We ran r²SCAN on Nb6NiRu (Pm-3) and found that its unscreened intraband plasma energy is 3.42 eV, its lowest plasmon excitation energy is 21.66 eV, its Q$_{LSP}$ (−ε′/ε″) at 633 nm is 0.24, its solar energy absorption of an opaque layer is 31 %, its T$_{vis}$ of a 10 nm film is 11 % and its mean imaginary part of the interband dielectric function from 800 to 2500 nm is 71.
We ran r²SCAN on tetragonal LaPd$_2$SbP (P4/nmm, No. 129) and found that its shortest Pd–P distance is 2.45 Å, its shortest Pd–Sb distance is 2.66 Å and its shortest La–P distance is 3.22 Å.